Calculated properties

| Compound | Symmetry | System | Method | Remark | Result |
|---|---|---|---|---|---|
| Al₂CuPt₃ | P4/mmm | silver-on-copper substitution, on 1 of 4 sublattice sites | r2SCAN+SOC | - | density of states within about 0.4 eV of the Fermi level 0.294 states/eV per atom |
| Mg15Co | P-6m2 | Li substituting for Mg (site 5 of 5), 1 in 45 | PBEsol+DMFT | - | largest lasting moment of a d shell in the paramagnet 0.681 μB; largest instantaneous moment of a d shell 1.380 μB |
| TaNbWMo | P4mm | (110) surface, 4.5 Å film | LDA | - | density of states within about 0.2 eV of the Fermi level 1.457 states/eV per atom |
| AlPd₉Zr₂ | P4/mmm | hafnium-on-zirconium substitution, on 1 of 4 sublattice sites | mBEEF | doubtful: it includes the strain energy of another functional's geometry | substitution energy -0.15 eV |
| Sr2Mg6Zn3 | P-62m | - | r2SCAN | - | density of states within about 0.4 eV of the Fermi level 0.560 states/eV per atom |
| InGaAlN3 | Imm2 | - | HSE06@PBE | - | theoretical band gap 2.32 eV |
| Co2Se3 | - | (0001) film, about 10 Å thick, with Mn for the outermost Co | HSE06 | doubtful: the cells may differ in a second way, such as a distortion that only some of them made, so their differences needn't come from the stated change | density of states within about 0.2 eV of the Fermi level 0.168 states/eV per atom |
| Ag₄AuPd (010) | C2/m | film thickness 4.1 Å | r2SCAN | doubtful | density of states within about 0.2 eV of the Fermi level 0.297 states/eV per atom |